Computed values

Formula & Space group & Functional & Lightness (L*) & a* value & CIELAB b* & Colour coordinate C* (CIELAB) \\
\hline
Ba₂PdAuBi₂ & P-6m2 & r²SCAN+rVV10 & 73 & 0.00 & 7 & 7 \\
La₈CoNi₂Ir & P2/m & r²SCAN & 76 & 2 & 2 & 3 \\
Sr2Pd4PtSn3 & P-4m2 & r²SCAN & 80 & 1 & 9 & 9 \\
Ti₇VN₈ & Fm-3m & r²SCAN & 85 & -6 & 39 & 40 \\
Nb5Ga2Sb & I4/mcm & r²SCAN & 76 & 0.00 & 1 & 1 \\
CaMg₃Al₈ & P3m1 & r²SCAN & 91 & 1 & 0.00 & 1 \\
YbMgAu & Pnma & r²SCAN & 86 & -3 & 0.00 & 3 \\
Ba₃MgZn & Cmcm & r²SCAN & 78 & -4 & 2 & 4 \\
TiAl₅ & Cmmm & r²SCAN & 84 & -2 & -2 & 2 \\
Heusler NdAg₂In & - & r²SCAN & 79 & -2 & 9 & 9 \\
EuMgPb2 & P4/mmm & r²SCAN & 86 & 0.00 & 7 & 7 \\
Y2Pd6Ge & P-3m1 & r²SCAN & 79 & 0.00 & 3 & 3 \\